Calculated properties

Within rev-vdW-DF2, the adsorbed Ta(CO)<sub>3</sub> species on the N-terminated (10-11) facet of ε-phase TaN is found to have a shortest Ta–N bond length between adsorbate and surface of 2.04 Å, a shortest bond from adsorbate Ta to surface Ta of 2.83 Å, a shortest C–Ta bond length between adsorbate and surface of 2.21 Å, a shortest O–Ta bond length between adsorbate and surface of 2.08 Å, a longest Ta–C bond in the adsorbed species of 2.24 Å and a longest C–O bond in the adsorbed species of 1.34 Å.